DFT results

r²SCAN+SOC gives a zinc atom occupying a magnesium lattice site in Mg$_{3}$Y$_{3}$PtPd$_{2}$ in P31m, no. 157 (substituted fraction x = 1/9) a mean density of states in a window of roughly ±0.4 eV centred on E$_{F}$ of 0.671 states/eV per atom.
LDA predicts that a neutral Pd-on-Au antisite in Pd2AuZn3 in P4/mmm (24-atom cell) has a mean density of states in a window of roughly ±0.4 eV centred on E$_{F}$ of 0.308 states/eV per atom.
optB88-vdW predicts that PtCuAl$_{2}$ in Fm$\bar{3}$m, no. 225 has a mean density of states in a window of roughly ±0.4 eV centred on E$_{F}$ of 0.218 states/eV per atom.
r²SCAN+D3(BJ) gives HfSeTe in Pm, no. 6 a mean density of states in a window of roughly ±0.4 eV centred on E$_{F}$ of 0.125 states/eV per atom.
HSE06 predicts that a nitrogen atom occupying a carbon lattice site in Zr$_{6}$InC in R$\bar{3}$, no. 148 (substituted fraction x = 1/4) has a mean density of states in a window of roughly ±0.4 eV centred on E$_{F}$ of 0.654 states/eV per atom.
r²SCAN+rVV10 predicts that Sc2Nb2Fe2SiGe3 in Cm has a mean density of states in a window of roughly ±0.4 eV centred on E$_{F}$ of 0.662 states/eV per atom and a mixing enthalpy with respect to C2/m ScNbFeSi$_{2}$ and C2/m ScNbFeGe$_{2}$ of -30.09 meV per atom.
PBEsol+D3 gives a barium atom occupying a strontium lattice site in SrCuBi in P4/nmm, no. 129 (25% Ba-doped) a mean density of states in a window of roughly ±0.4 eV centred on E$_{F}$ of 0.148 states/eV per atom.
HSE06 predicts that a bromine atom occupying an oxygen lattice site (4-fold site) in T′-phase lanthanum cuprate (5% Br-doped) has a mean density of states in a window of roughly ±0.4 eV centred on E$_{F}$ of 0.081 states/eV per atom.
AM05 predicts that a neutral barium monovacancy (site 1 of 4) in Ba$_{8}$SrPt$_{4}$ in P$\bar{1}$, no. 2 (supercell size: 26 atoms) has a mean density of states in a window of roughly ±0.4 eV centred on E$_{F}$ of 0.616 states/eV per atom.
r²SCAN+D3(BJ) predicts that BaYB$_{12}$ in Fm$\bar{3}$m, no. 225 has a mean density of states in a window of roughly ±0.4 eV centred on E$_{F}$ of 0.069 states/eV per atom.
optPBE-vdW predicts that a cobalt atom occupying a zinc lattice site (5-fold site) in Ba$_{2}$MgZn$_{3}$Ga$_{4}$ in C222, no. 21 (substituted fraction x = 1/9) has a mean density of states in a window of roughly ±0.4 eV centred on E$_{F}$ of 0.606 states/eV per atom.
PBEsol gives a ruthenium atom occupying an iridium lattice site in A15 V$_{3}$Ir in Pm$\bar{3}$n, no. 223 (substituted fraction x = 1/8) a mean density of states in a window of roughly ±0.4 eV centred on E$_{F}$ of 0.806 states/eV per atom.